Calculated properties

orthorhombic Cu1 Ni2 Sn1 in Amm2, orthorhombic, +3.38% shear, axes [010] and [001]; r2SCAN; density of states within about 0.2 eV of the Fermi level: 0.571 states/eV per atom; energy relative to the unstrained cell: 2.435 meV/atom; shear stress: 1.862 GPa
LaSi2 in I4/mmm; PBEsol; density of states within about 0.2 eV of the Fermi level: 0.486 states/eV per atom; mean Fermi velocity: 6.451 10⁵ m/s; Drude plasma energy (mean over directions): 5.074 eV; Drude plasma energy (in the basal plane): 4.953 eV; Drude plasma energy (along c): 5.306 eV; resistivity times mean free path, ρλ (mean over directions): 14.92 10⁻¹⁶ Ω m²
tetragonal As1 Cu3 Se4 in I-42m, tetragonal, under uniaxial strain of -1.5% in the [100] direction; r2SCAN; density of states within about 0.2 eV of the Fermi level: 0.251 states/eV per atom; energy relative to the unstrained cell: 0.722 meV/atom; uniaxial stress, positive in tension: -0.690 GPa
trigonal Hf1 Pt1 Se6 Sn1 in P3m1, trigonal, using the HfTiPtSe6 cell parameters; r2SCAN; density of states within about 0.2 eV of the Fermi level: 0.083 states/eV per atom